Simulation summary

BeP2O6 in C2 by r²SCAN => density 2.79 g/cm³, energy above competing phases 6 meV/atom, cohesive energy 5.57 eV/atom
Fe11Co3Pt2 in Pm-3m by r²SCAN => density 9.95 g/cm³, energy above competing phases 38 meV/atom, cohesive energy 4.96 eV/atom, states at Fermi level 0.27 per eV per atom
Mn2CrCl7 in R-3m by r²SCAN+rVV10 => density 2.89 g/cm³, energy above competing phases 140 meV/atom, cohesive energy 3.48 eV/atom
MnCO3 in P2/c by r²SCAN+U => density 3.56 g/cm³, energy above competing phases 35 meV/atom; vs observed: MnCO3 (rhombohedral, R-3c): density = 3.7 g/cm³ (single crystal)
GdTa2B6 in P6/mmm by GGA-PBE => density 10.74 g/cm³, energy above competing phases 66 meV/atom, cohesive energy 7.02 eV/atom, states at Fermi level 0.26 per eV per atom
MgNiMn3O8 in Cm by GGA-PBE => density 4.68 g/cm³, energy above competing phases 18 meV/atom, cohesive energy 5.02 eV/atom
GdIrSi in Pnma by r²SCAN => density 11.51 g/cm³, energy above competing phases 10 meV/atom, cohesive energy 6.33 eV/atom, states at Fermi level 0.33 per eV per atom
Ba4CrO5 in Cmcm by r²SCAN+U => density 5.78 g/cm³, energy above competing phases 26 meV/atom